DFT results

With DFT-r2SCAN, we obtain for CrNb4S8 in P6_3/mmc a ρ of 4.83 g/cm^3, an energy above the convex hull of competing phases of -18 meV/atom, an atomization energy per atom of 5.38 eV per atom and a DOS at the Fermi level of 0.26 per eV per atom.
Calculations on Sr3Pd2As3 in Cmcm with DFT-r2SCAN yield a ρ of 5.90 g/cm^3, an energy above the convex hull of competing phases of 28 meV/atom, an atomization energy per atom of 3.88 eV per atom and a DOS at the Fermi level of 0.27 per eV per atom.
Calculations on BiGaTe2 in R3m with r²SCAN+rVV10 yield a ρ of 6.79 g/cm^3, an energy above the convex hull of competing phases of 175 meV/atom and an atomization energy per atom of 2.79 eV per atom.
With r²SCAN+rVV10, we obtain for InGaTe3 in Cc a ρ of 5.59 g/cm^3, an energy above the convex hull of competing phases of 3 meV/atom and an atomization energy per atom of 3.01 eV per atom.